SrCa₆Pd₃O₁₂ in No. 13 was studied in r2SCAN with the gap of HSE06, with independent particles, where its film's extinction coefficient k at 193 nm equals 1.06 and its film's refractive index n at 193 nm equals 2.31. Within r2SCAN, with independent particles, La₄IrO₇ in No. 12 is found to have a film's extinction coefficient k at 193 nm of 1.05, a film's refractive index n at 193 nm of 2.59 and a thickness for an optical density of 3 at 193 nm of 97 nm.